Formula & Case & Theory & Remark & A_iso(⁶⁹Ga) [MHz] & Axial hyperfine coupling constant b of ⁶⁹Ga (with A∥ = a + 2b) [MHz] \\
\hline
gallium nitride & O–vacancy defect pair (ON–VGa), charge 0, spin 1, about Cs symmetry, nucleus: Ga with 4 N at 1.93 to 1.94 Å, 1.93 Å from the atom with the most spin, mean of 2 alike & DFT-HSE06 & the ground state is unsure; the isotropic part lacks core polarization & -48.4 & 1.88 \\